Computed values

Formula  Theory  Remark  Result
P4_2/m palladium sulfide (101)/F-43m HfPdSn(110) interface  r2SCAN+rVV10 with HSE06 band edges  -  valence offset (film less substrate) -0.72 eV; conduction offset (film less substrate) -0.42 eV
I4/mmm Hf3Te2(001)/R-3 zinc metagermanate (0001) interface  r2SCAN+rVV10  this method failed a lab check: work of separation  work of separation 0.51 J/m²